Calculated properties

## amorphous InGaZnO4, O atom (bonded to 2 In and 1 Zn; 3.62 Å from the defect) at an O vacancy (charge 0; the missing O was bonded to 3 In and 1 Ga; nearest metals Ga at 1.8 Å, In at 2.0 Å, In at 2.3 Å, In at 2.6 Å and Ga at 3.6 Å)
r2SCAN results
remark: such values missed their lab check; a learned potential made the glass; it may ionize in a larger cell
¹⁷O quadrupole coupling constant (C_Q): 3.89 MHz
η (EFG): 0.66